DFT results

r²SCAN+rVV10//rev-vdW-DF2 predicts that the reaction CF3C(O)2CHC(CF3)O* → hfac* + O* on Rh(111) (hfac: hexafluoroacetylacetonate) (remark: the same calculation in rev-vdW-DF2 missed its lab check; the slab's lower magnetic state isn't used) has an activation energy from the adsorbed reactant of 0.31 eV. PBE0-D3(BJ)//ωB97X-D3(BJ) gives the gas-phase ligand exchange Ir(acac)(CO)2 + SiH(CH3)3 → IrH(CO)2 + Si(CH3)3(OC(CH3)(CHC(CH3)(O))) (acac: acetylacetonate) (remark: not checked against measurements) a ΔH$_{TS}$ (298 K, singlet, step 2 of 2, vs. separated reactants) of 100.9 kJ mol⁻¹. HSE06 ΔSCF on r²SCAN geometries predicts that an O atom (neighbours In at 2.11 Å (which has 4 O), In at 2.11 Å (6 O), In at 2.12 Å (6 O); 2.83 Å from the defect) at an O vacancy holding one H (charge -1; as H on metal; the missing O was bonded to 2 In and 1 Ga; nearest metals In at 1.8 Å, In at 2.1 Å, Ga at 2.1 Å, In at 3.7 Å and Ga at 3.7 Å) in amorphous In-Ga oxide (In:Ga = 1:1) (remark: not checked against measurements; a learned potential made the glass; metals trap two of the electrons, and in HSE06 such forms are almost never as stable as charge +1; without the cell's charged background, about 0.2 eV higher per unit of positive charge) has an O 1s core-level binding energy shift relative to the O average in the defect-free film of -0.97 eV. HSE06 ΔSCF on r²SCAN+rVV10 geometries predicts that a C atom (bonded to 2 H, C and P; one of 3 alike) of gaseous triethylphosphine (PEt3) (isolated molecule) has a binding energy E$_{b}$ of the carbon 1s level with respect to the vacuum level on a scale anchored to one measured peak of 290.16 eV and a C 1s chemical shift referenced to the carbon atom bonded to 4 H in the free CH$_{4}$ molecule of -0.69 eV. rev-vdW-DF2//r²SCAN+rVV10 gives the reaction Ge2H6(g) → Ge2H5* + H* (dissociative adsorption) at two neighbouring rebonded atoms at a step's foot (bare Si and bare Si) on Si(001)-(2×1) with SB steps having rebonded edges and H passivation away from the reaction site (4.73 nm² surface cell) (remark: not checked against measurements) an adsorption energy prior to reaction, negative for binding of -0.64 eV and a reaction energy ΔE, separated reactants → product of -2.76 eV. DD-r²SCAN + one-dimensional multiphonon theory with HSE06 coupling predicts that a missing oxygen atom in C-type Y$_{2}$O$_{3}$ (N↑ − N↓ equivalent to 0 μB at q = 0 and 1 μB at q = -1) (remark: depends on where the coupling is taken; such values missed their lab check badly, and real capture can be far faster) has a σ$_{n}$ (direct multiphonon, 300 K, q = 0) of 2.8e-17 cm². ωB97M-V//ωB97X-D3(BJ) gives gaseous V(CF3)Cl3 (name: trichloro(trifluoromethyl)vanadium) a V 3d character of the vertically ionized orbital of 75 %, a Cl 3p character of the vertically ionized orbital of 22 % and a √⟨r²⟩ of the orbital emptied upon vertical ionization of 1.3 Å. ωB97M-V/SMD//B3LYP-D4 with 12 explicit outer waters gives C$_{2}$H$_{3}$O$_{3}$⁻ in aqueous solution (singlet, protonated at alcohol O; ligand, in any protonation state: glycolate) a mean IAO-derived total charge carried by the outer-shell waters of -0.33 e. rev-vdW-DF2 predicts that Ni(acac)2 adsorbed on Ni/Si-terminated NiSi(111) precovered with 2.6 Si per nm² (1.54 nm² cell, acac: acetylacetonate) (remark: this method missed its lab check on clean surfaces) has an E$_{ads}$ (negative if bound) of -1.69 eV. scalar-relativistic Hartree-Fock gives an isolated Ne⁰–Y⁰ atom pair (b = 0 trajectory on the lowest electronic state found, as a function of relative translational energy) (remark: not checked against measurements) a distance of closest approach at 1000 eV of 0.4653 Å and a distance of closest approach at 3000 eV of 0.3034 Å. rev-vdW-DF2 on r²SCAN+rVV10 geometries gives Ti adatom on freestanding pristine 1H-MoS$_{2}$ monolayer, biaxially stretched by 6% (remark: not checked against measurements; may not be converged; the highest hop lies on one face, not in the crossing) a barrier to cross the sheet from its most stable binding site of 1.81 eV. r2SCAN meta-GGA predicts that Al-doped m-Hf$_{0.5}$Zr$_{0.5}$O$_{2}$ (P21/c), 6.25 cat% Al, with 1.56% compensating O vacancies (in-plane cell vectors of the polar phase's (001) plane scaled by +3% biaxial strain, own orientation of lowest energy, one special quasi-random Hf$_{15}$Zr$_{15}$Al$_{2}$O$_{63}$ cell) (remark: not checked against measurements) has a shortest pseudocubic lattice parameter of 5.099 Å, a b$_{pc}$ (a$_{pc}$ ≤ b$_{pc}$ ≤ c$_{pc}$) of 5.181 Å and a long-axis lattice parameter of the pseudocubic cell of 5.418 Å. HSE06 ΔSCF on r²SCAN+rVV10 geometries predicts that an O atom (bonded to C and Ti, and to Al of the surface; one of 3 alike) of intact adsorbed Ti(OiPr)4 on clean α-Al$_{2}$O$_{3}$(0001) surface (surface coverage 0.73 nm⁻²) (remark: its lab check passed, but had no case like this) has an O 1s core-electron binding energy (CEBE) from the adsorbate-free substrate's vacuum level on a scale anchored to one measured line of 536.93 eV and an O 1s relative binding energy (substrate line set to zero) of 1.69 eV. transition-state theory on optB88-vdW//r²SCAN+rVV10 gives isopropoxodimethylaluminium adsorbed on bare TiN(100) (1.16 nm² cell) (remark: not checked against measurements) an activation energy of non-dissociative desorption at 250 °C (Arrhenius) of 2.56 eV, a base-10 logarithm of the rate constant for desorption of the intact molecule in s⁻¹ at 150 °C of -10.1, a base-10 logarithm of the rate constant for desorption of the intact molecule in s⁻¹ at 250 °C of -4.3, a base-10 logarithm of the rate constant for desorption of the intact molecule in s⁻¹ at 350 °C of -0.3 and a base-10 logarithm of the rate constant for desorption of the intact molecule in s⁻¹ at 450 °C of 2.5. binary-encounter-Bethe (BEB) theory on Hartree-Fock orbitals with an ωB97M-V threshold predicts that gaseous AlFCl2 (name: dichlorofluoroaluminium) (remark: not checked against measurements) has a maximum total electron-impact ionization cross section of 8.95 Å² and an electron energy at the ionization cross section maximum of 77 eV. ωB97M-V/SMD//B3LYP-D4 gives the third intermediate in the aqueous cleavage of the Si-O bond of Si(OH)3-OSi(OH)3 (a cluster model of SiO2) by HF with H3O⁺ (3 further explicit waters, etchant at 1 mol/L, its parts already together, associative path; at this point: adduct) a WBI of the Si–O bond to the leaving group of 0.31, a net atomic charge of the silicon centre from intrinsic atomic orbitals of 1.95 e, a leaving-oxygen IAO charge of -0.85 e and a Wiberg bond order of the new Si–F bond of 0.55. r²SCAN with HSE06 band edges gives a substitutional antimony impurity at the sulfur site in zinc-blende ZnS (space group F$\bar{4}$3m) (at the chemical-potential limit giving the lowest formation energy, Δμ(Sb) = -0.15 eV, Δμ(S) = -1.97 eV (elemental references)) (remark: the defect may not keep this charge in a larger cell; an unsure finite-size correction; not checked against measurements) a charge-state +3 formation energy (E$_{F}$ at the VB maximum) of 0.82 eV. r2SCAN meta-GGA predicts that an O atom (bonded to 1 In, 1 Ga and 1 Zn; to 2 In, 1 Ga and 1 Zn without the defect; 3.28 Å from the defect) at an O vacancy holding one H (charge -1; as H on metal; the missing O was bonded to 3 In; nearest metals In at 2.0 Å, In at 2.6 Å, In at 2.9 Å, Zn at 3.1 Å and In at 3.6 Å) in a-InGaZnO$_{4}$ at a low density of 4.75 g/cm³ (remark: not checked against measurements; a learned potential made the glass; metals trap two of the electrons, and in HSE06 such forms are almost never as stable as charge +1; without the cell's charged background, about 0.2 eV higher per unit of positive charge; with the core hole its sign may differ) has an O 1s binding energy shift without final-state effects, relative to the O average in the defect-free film of 0.66 eV and an initial-state ΔBE(O 1s) vs. the same atom without the defect of 0.10 eV. TASK on r²SCAN geometries predicts that ZnO (P63mc) with Zr on 2.78% of the Zn sites (1.2×10²¹ cm⁻³) (periodic array of neutral dopants, at the undoped r2SCAN lattice, no spin-orbit coupling) (remark: not checked against measurements) has an E$_{F}$ − E$_{C}$ (undoped host with the same number of electrons in jellium) of 1.641 eV. ωB97M-V with measured sublimation enthalpies and rev-vdW-DF2's formation energy of the solid predicts that the reaction Co(iPr-dad)2(g) + 2 SiH4(g) → CoSi2(s) + 8/3 CH3CCH(g) + 2 CH3CN(g) + C2H4(g) + 2 HCN(g) + 26/3 H2(g) (iPr-dad: 1,4-diisopropyl-1,4-diazabutadiene) (remark: this method missed its lab check) has a Δ$_{r}$H(298 K) of 8.68 eV. ωB97M-V/SMD//B3LYP-D4 with 12 explicit outer waters gives the aqueous equilibrium [Co(H2PO4)(H2O)5]²⁺ ⇌ [Co(HPO4)(H2O)5]⁺ + H⁺ (ligand, in any protonation state: phosphate) (remark: this method missed its lab check; the method's mean absolute error on like measurements is 1.6 log units; a structure keeps a stray imaginary mode) a pKa value at 25 °C of -0.1 and a standard Gibbs free energy change for the reaction at 25 °C of -0.5 kJ mol⁻¹. HSE06 hybrid DFT predicts that a Si vacancy near the interface of SiO2 on 4H-SiC(11-20) (3.8 Å past interface 2 into 4H-SiC, position bonded to 4 carbon atoms) (remark: one site in one model; this method missed its lab check) has a U_eff (q = -2) of 0.52 eV and a U_eff (q = -3) of 0.55 eV. ωB97M-V//ωB97X-D3(BJ) predicts that the gas-phase reaction Al(CH3)3 + cyclo[OSiH2OSiH2OSiH2] → Al(OSiH2OSiH2OSiH2CH3)(CH3)2 (second reactant: a molecular model of a siloxane ring of three Si; surface modeled: silica) has a quantum tunnelling correction factor at 100 °C from the Eckart model for the highest transition state of 1, a quantum tunnelling correction factor at 200 °C from the Eckart model for the highest transition state of 1, a quantum tunnelling correction factor at 300 °C from the Eckart model for the highest transition state of 1 and a quantum tunnelling correction factor at 400 °C from the Eckart model for the highest transition state of 1. r²SCAN on HSE06 geometries gives B on Si's site next to interstitial H in alpha-quartz SiO2 (space group P3221) (charge -1, spin 1/2, about C1 symmetry, nucleus: H with 6 O at 2.21 to 2.49 Å and 2 Si at 2.37 to 2.47 Å, part of the defect and with the most spin) (remark: this charge is never the stable one) a ¹H Fermi contact coupling of 1426 MHz, an electron–nuclear dipolar coupling A$_{dip}$ of ¹H (A∥ = A$_{iso}$ + 2A_dip) of 3.23 MHz and a Voronoi spin population of the atom of 0.800 electrons.